We ran r2SCAN+rVV10 on BaPdThSe3 [Cmcm] and found that its electron DOS effective mass is 2.2 mₑ, its effective conduction band density of states (300 K) is 8.4e+19 cm⁻³, its energy separation to the next conduction band is 0.00 eV, its hole eff. mass is 1.3 mₑ, its density of states effective mass of holes is 2.0 mₑ and its valence-band effective DOS at room temperature is 7.2e+19 cm⁻³.
When Ag3Cd2PuO6 [C2/m, No. 12] is calculated with r2SCAN, the electron DOS effective mass is 19 mₑ, the effective conduction band density of states (300 K) is 2.1e+21 cm⁻³, the separation between the lowest conduction band and the next one of the same spin is 0.34 eV, the hole eff. mass is 1.8 mₑ, the density of states effective mass of holes is 2.1 mₑ and the valence-band effective DOS at room temperature is 7.8e+19 cm⁻³.